Q: What does HISS give for H_i in a-Sn-Zn-O (Sn:Zn = 1:2) (structure 1, 154 atoms per cell) (remark: a learned potential made the glass; the activation energy is too high, to judge by measurements on In-Ga-Zn oxides)?
A: The long-range migration barrier from the deepest site (charge +1) is 1.64 eV.

Task: estimate the r²SCAN result for H at an interstitial site in a-SnO<sub>2</sub> (sample-averaged) (remark: a learned potential made the glass; the activation energy is too high, to judge by measurements on In-Ga-Zn oxides).
Answer: long-range migration barrier from the deepest site (charge +1) 1.31 eV

Q: What does r²SCAN give for interstitial H in a non-crystalline In-Hf-Zn mixed oxide (In:Hf:Zn = 3:1:2 by moles of metal) (structure 4, 145 atoms per cell) (remark: a learned potential made the glass; the activation energy is too high, to judge by measurements on In-Ga-Zn oxides)?
A: The long-range migration barrier from the deepest site (charge +1) is 1.31 eV.

Task: estimate the HSE06 (relaxed in HSE06) result for interstitial H in amorphous In-W-Zn oxide (In:W:Zn = 3:1:2) (155-atom sample no. 2) (remark: a learned potential made the glass; the activation energy is too high, to judge by measurements on In-Ga-Zn oxides).
Answer: long-range migration barrier from the deepest site (charge +1) 1.16 eV

Q: What does DD-PBE0 give for interstitial H in a non-crystalline In-Ga-Mg mixed oxide (In:Ga:Mg = 1:1:1 by moles of metal) (structure 4, 154 atoms per cell) (remark: a learned potential made the glass; the activation energy is too high, to judge by measurements on In-Ga-Zn oxides)?
A: The long-range migration barrier from the deepest site (charge +1) is 1.44 eV.

Task: estimate the HSE06 (relaxed in HSE06) result for H_i in a-Ga-Zn-O (Ga:Zn = 1:5) (structure 2, 150 atoms per cell) (remark: a learned potential made the glass; the activation energy is too high, to judge by measurements).
Answer: long-range migration barrier from the deepest site (charge +1) 1.69 eV